DFT results

orthorhombic mercury(II) bromide iodide (Cmc21, no. 36) by HSE06 with spin-orbit coupling → VBM Rashba splitting coefficient calculated with HSE06 0.44 eV Å, overall proportion of CBM spin polarization along one axis from HSE06 64 %, direct–fundamental bandgap difference ΔE_g in HSE06 with SOC 0.02 eV, overall weight of one spin axis in the VB-edge spin texture with the HSE06 hybrid functional 98 %, valley splitting Δ_v of the valence band edge at the HSE06 level 0.000 meV